Simulation summary

Compound & System & Theory & Remark & Estimated residual outward kinetic energy of S after escape, for a recoil energy of 7.057 eV [eV] & Estimated residual outward kinetic energy of S after escape, for a recoil energy of 9.523 eV [eV] \\
\hline
pristine Mo(110) after an uptake of 3.6 S atoms nm⁻² & recoil ejection of S from the surface, outermost S atom with 4 S-Mo bonds to the surface, recoil along the outward surface normal, 0.84 nm² cell, 0 K & r²SCAN molecular dynamics & not checked against measurements & 0.18 & 2.77 \\